Computed values

At the transition-state theory on PBE0-D3(BJ) level, the gas-phase reaction SiH3(OMe) → SiH4 + HCHO (remark: not checked against measurements) shows a decadic logarithm of k∞ in s⁻¹ at a temperature of 200 °C of -20.1, a decadic logarithm of k∞ in s⁻¹ at a temperature of 300 °C of -14.4 and a decadic logarithm of k∞ in s⁻¹ at a temperature of 400 °C of -10.3. At the DD-PBE0 on HSE06 geometries level, Hᵢ–V(O) in α-Al₂O₃ [R3̄c] (charge 0, spin 1/2, about C1 symmetry, nucleus: H with 2 Al at 1.65 to 1.81 Å, part of the defect, 2.26 Å from the atom with the most spin) (remark: this charge is never the stable one) shows a ¹H Fermi contact coupling of 48.2 MHz, a ¹H anisotropic hyperfine constant b (A∥ = a + 2b) of 20.9 MHz and a net spin within the atom's Voronoi cell of 0.230 electrons. According to PBEsol with a finer k-mesh on r²SCAN+rVV10 geometries, ferroelectric orthorhombic (Pca2_1) Hf₀.₅Zr₀.₅O₂(111) sandwiched between short-circuited Au(111) electrodes (6 cation layers thick, ordered alloy, fcc Au strained to match the film, abrupt interfaces, single domain, polarization relative to cubic fluorite) (remark: the same calculation in HSE06 missed its lab check; the electrode is strained by up to 7.2%; an electrode reconstructed) has a conduction-band offset from the electrode Fermi level (P away from the interface) of 2.22 eV, an E_C − E_F at the interface that the polarisation points towards of 1.89 eV, a φ_Bp at the interface where P points from the electrode into the film of 1.81 eV and a hole barrier Φ_h at the interface with positive bound polarization charge of 2.14 eV. At the optB88-vdW//rev-vdW-DF2 level, the reaction 3 Rh(C2H4)2Cp(g) + 4 SiH3CH3(g) → Rh3Si4(s) + 3 CpH(g) + 8 C2H4(g) + 13/2 H2(g) (remark: this method missed its lab check, putting depositions too far uphill) shows a ΔE_elec of reaction of -0.63 eV, a ΔG at 200 °C with each gas at 1 bar of -7.85 eV, a ΔG at 300 °C with each gas at 1 bar of -9.21 eV and a ΔG at 400 °C with each gas at 1 bar of -10.56 eV. According to rev-vdW-DF2//r²SCAN+rVV10, C₂H₄/a-Si₃N₄ (4.3 NH₂ nm⁻², 4.3 NH nm⁻²) (intact molecule, surface coverage 0.86 nm^-2) (remark: not checked against measurements; one small patch, and a learned potential made the glass; the surface is metastable, as it has a lower form; at best metastable, as a reacted form is lower in r2SCAN+rVV10) has an E_ads (negative for stable adsorption) of -0.30 eV. At the ωB97M-V//r²SCAN+rVV10 level, the reaction MoF5* + H2 → MoHF4* + HF on amorphous Ta2O5 with 4.7 OH per nm², carrying the product of O-H* + MoF6 → O-MoF5* + HF (1.27 nm² cell) (remark: not checked against measurements; a lower path may exist; one patch of a glass that a learned potential made; the precursor's own reaction is doubtful; the slab has a lower form) shows a barrier height measured from the adsorbed state of 1.49 eV and an apparent barrier (transition state vs. separated reactants) of 1.40 eV. According to r²SCAN, an O atom (bonded to 2 In, 1 Ga and 1 Zn; 2.80 Å from the defect) at an O vacancy holding one H (charge -1; as H on metal; the missing O was bonded to 2 In and 2 Zn; nearest metals Zn at 1.9 Å, In at 2.0 Å, In at 2.5 Å, Zn at 2.8 Å and In at 3.5 Å) in amorphous InGaZnO4 (cooled at 270 K/ps) (remark: not checked against measurements; a learned potential made the glass; metals trap two of the electrons, and in HSE06 such forms are almost never as stable as charge +1; includes a lasting rearrangement of the glass; without the cell's charged background, about 0.2 eV higher per unit of positive charge; with the core hole its sign may differ) has an initial-state ΔBE(O 1s) vs. the O mean in the defect-free film of -0.32 eV and an initial-state O 1s core-level binding energy shift relative to the same atom in the defect-free structure of -0.08 eV. According to r²SCAN with HSE06 band edges, a W(Al) center in CuAu-I GaAlAs₂ (ordered alloy, at the chemical-potential limit that minimizes the defect formation energy, μ_W = 0 eV and μ_Al = -1.09 eV referenced to the elements) (remark: not checked against measurements) has a formation energy (E_F = E_g/2) of 2.68 eV.